First-principles data

HfSi₅N₈ (Pm, monoclinic) (+3.6% (001) biaxial strain) was studied in PET-MAD-S 1.6+D3(BJ) (machine-learned potential), where its volume equals 11.8 Å³/atom.
Al₂PAs (P3m1, trigonal) was studied in PET-MAD-S 1.6 (machine-learned potential), where its volume equals 21.7 Å³/atom.
Within PBE+D3(BJ), ReSnS₃Se (P3m1, trigonal) (uniaxial strain ε = -1.2% along [0001]) is found to have a volume of 20.0 Å³/atom.
Within PBEsol, Al₂LuLaO₆ (Imm2, orthorhombic) is found to have a volume of 10.5 Å³/atom.
Within LDA+U, PbOS (P4/nmm, tetragonal) is found to have a volume of 16.6 Å³/atom.
Within PET-OMat-S+D3(BJ) (machine-learned potential), Sc3GaAl2N6 (Amm2) (+2.4% biaxial strain in the (100) plane) is found to have a volume of 12.2 Å³/atom.
Within PBE, FeMn₂Te₃ (R32, rhombohedral) (-0.75% (0001) biaxial strain) is found to have a volume of 20.9 Å³/atom.
Au3InSn4 (P-3m1) was studied in LDA, where its volume equals 23.6 Å³/atom.
Al₃NSb₂ (P3m1, trigonal) was studied in PET-OMat-S (machine-learned potential), where its volume equals 23.2 Å³/atom.
MgGeO2 (Cmc21) was studied in MACE-MPA-0 (machine-learned potential) (remark: doubtful: it relaxed to a cell whose proportions differ from the given one's by over 8%), where its volume equals 13.1 Å³/atom.
zinc-blende SnC (F-43m, cubic) was studied in r²SCAN, where its volume equals 16.0 Å³/atom.
Within LDA, Al₂AsSb (P3m1, trigonal) (uniaxial strain ε = +1% along [1-100]) is found to have a volume of 25.7 Å³/atom.